First-principles data

At the r2SCAN+rVV10 with HSE06 band edges level, Pnma SrRuO3(100) on Pnma LaGaO3(100) (remark: this method failed a lab check: a barrier's change between two metals on one substrate) shows a Φ$_{Bn}$ of 2.75 eV and a Φ$_{Bp}$ of 2.76 eV. At the DFT (r2SCAN) level, L12 Ni$_{3}$Ge (Pm$\bar{3}$m, No. 221) shows a ρ$_{calc}$ of 9.37 g/cm^3, an energy relative to competing phases of -37 meV/atom, an E$_{coh}$ per atom of 4.70 eV per atom and a D(E$_{F}$) of 0.53 per eV per atom. At the r2SCAN with hybrid band edges level, amorphous Al$_{0.5}$Sr$_{0.5}$O$_{0.76}$N$_{0.33}$ on a GaN substrate (remark: a learned potential made the glass) shows a valence-edge offset (barrier for holes) of -0.557 eV. At the r2SCAN+rVV10 level, hexagonal GaN(10$\bar{1}$0) on a Zn$_{2}$PN$_{3}$(100) substrate shows an ideal work of separation (W$_{sep}$) of 1.46 J/m², a shortest interfacial contact distance of 2.00 angstrom and an interface dipole of 0.239 eV.